Computed values

1. Ca3Hg3AsP2 (space group P-6): revPBE+D3(BJ) (remark: doubtful: it includes the strain energy of another functional's geometry) enthalpy of mixing ΔH_mix from the P-62m end members CaHgAs and CaHgP 0.835 meV atom⁻¹